- Au6 O1 Rb12(21-31) (space group No. 148): r2SCAN+rVV10 surface energy σ 0.20 J/m^2